Ca2Ag2MnNi7 in Pm; MACE-MPA-0 (machine-learned potential) (remark: without LO-TO splitting); top zone-centre optical mode 243 cm-1
AuBSe2 in I-42d; DFT (PBEsol) (remark: without LO-TO splitting); top zone-centre optical mode 557 cm-1
Ba₄PtPd in C2/m, no. 12; DFT (PBEsol) (remark: without LO-TO splitting); top zone-centre optical mode 107 cm-1
NbIrCo₂ in Amm2, no. 38; SevenNet-0 (machine-learned potential) (remark: without LO-TO splitting); top zone-centre optical mode 196 cm-1
Hf₈W in I4/mmm, no. 139; PET-OMAD-S (machine-learned potential) (remark: without LO-TO splitting); top zone-centre optical mode 128 cm-1
V₄Fe₂NiPtSn₄ in I4̄, no. 82; MACE-MPA-0 (machine-learned potential) (remark: without LO-TO splitting); top zone-centre optical mode 254 cm-1
LiMgCoPb in F-43m; MACE-MPA-0 (machine-learned potential) (remark: without LO-TO splitting); top zone-centre optical mode 335 cm-1
Y₃Se₂S₂ in C2/m, no. 12; MACE-MPA-0 (machine-learned potential) (remark: without LO-TO splitting); top zone-centre optical mode 269 cm-1
NiPd₃ in Cmmm, no. 65; EAM (force field) (remark: without LO-TO splitting); top zone-centre optical mode 239 cm-1
Ta4Mo in R-3m; EAM (force field) (remark: without LO-TO splitting); top zone-centre optical mode 186 cm-1
Mg₂RhAl₃ in R3̄m, no. 166; PET-MAD-S 1.6 (machine-learned potential) (remark: without LO-TO splitting); top zone-centre optical mode 455 cm-1
HfAl4C5 in R-3m; SevenNet-l3i5 (machine-learned potential) (remark: without LO-TO splitting); top zone-centre optical mode 699 cm-1
Ti2TaNbNi2Si10 in I4/mmm; SevenNet-l3i5 (machine-learned potential) (remark: without LO-TO splitting); top zone-centre optical mode 486 cm-1
Mg₂Pb₅Se₂Te₅ in R3m, no. 160; PET-OMat-S (machine-learned potential) (remark: without LO-TO splitting); top zone-centre optical mode 254 cm-1
C₈H₁₈N₂O₄ in C2/m, no. 12, under 2 GPa; HSE06+D3(BJ) (remark: without LO-TO splitting); top zone-centre optical mode 3190 cm-1
Au₃PSe₄ in Pmn2₁, no. 31; r2SCAN meta-GGA (remark: without LO-TO splitting); top zone-centre optical mode 391 cm-1
Si5NbAl2C4 in P3m1; PET-OMAD-S (machine-learned potential) (remark: without LO-TO splitting); top zone-centre optical mode 707 cm-1
C₇H₁₀N₂O₂ in P1̄, no. 2; rVV10 (remark: without LO-TO splitting); top zone-centre optical mode 3180 cm-1
Au₂Cr₂O₇ in C2/m, no. 12; SevenNet-0 (machine-learned potential) (remark: doubtful: it relaxed to a cell whose proportions differ from the given one's by over 8%; without LO-TO splitting); top zone-centre optical mode 626 cm-1
Y₃PbB in Pm3̄m, no. 221; PET-OMat-S (machine-learned potential) (remark: without LO-TO splitting); top zone-centre optical mode 394 cm-1
Zr₃Ni₂Cu in P4/mmm, no. 123; SevenNet-0 (machine-learned potential) (remark: without LO-TO splitting); top zone-centre optical mode 150 cm-1
HfMo₂Se₈ in P3̄m1, no. 164; PET-OMAD-S+D3(BJ) (machine-learned potential) (remark: doubtful: it relaxed to a cell whose proportions differ from the given one's by over 8%; without LO-TO splitting); top zone-centre optical mode 364 cm-1
NbCo₂Al₃ in P4/mmm, no. 123; SevenNet-0 (machine-learned potential) (remark: without LO-TO splitting); top zone-centre optical mode 354 cm-1
HgMg₂Te₃ in Imm2, no. 44; AM05 (remark: without LO-TO splitting); top zone-centre optical mode 251 cm-1
Mn3Fe2IrSi6 in C2/m; DFT (PBEsol) (remark: without LO-TO splitting); top zone-centre optical mode 408 cm-1
Ba3Sc4O9 in R-3; SevenNet-0+D3(BJ) (machine-learned potential) (remark: doubtful; without LO-TO splitting); top zone-centre optical mode 710 cm-1
RuAu₃Al₄ in P4/mmm, no. 123; DFT-LDA (remark: without LO-TO splitting); top zone-centre optical mode 317 cm-1
MgYCu₂ in Fm3̄m, no. 225; r2SCAN meta-GGA (remark: without LO-TO splitting); top zone-centre optical mode 238 cm-1
Au₄AgSb in C2/m, no. 12; PET-MAD-S 1.6 (machine-learned potential) (remark: doubtful: it relaxed to a cell whose proportions differ from the given one's by over 8%; without LO-TO splitting); top zone-centre optical mode 128 cm-1
TaRh₂Al₅ in I4/mmm, no. 139; DFT (PBEsol) (remark: without LO-TO splitting); top zone-centre optical mode 360 cm-1
FePdAl2 in P4/mmm, on the lattice of FeNiAl2; DFT (PBEsol) (remark: without LO-TO splitting); top zone-centre optical mode 500 cm-1
NaC₉H₇O₇ in P1̄, no. 2, uniaxial strain ∥ [001]: -1.5%, transverse dimensions constant; r2SCAN meta-GGA (remark: without LO-TO splitting); top zone-centre optical mode 3602 cm-1